Calculated properties

Within PBEsol on r²SCAN geometries, one impact of a neutral 25 eV Xe atom on initially bare Si(100), with buckled dimers (p(2×2)), after adding 10.2 Cl per nm² (incident along the normal, aimed at a point 0.1 Å from the highest Si atom, on a line that passes 1.85 Å from Cl 1.0 Å above the top and 0.10 Å from Si at the top, slab at 0 K) (remark: not checked against measurements; one trajectory, not a mean) is found to have a net energy change of the relaxed slab plus any departed species at rest, relative to the pristine slab and the free projectile of 2.31 eV.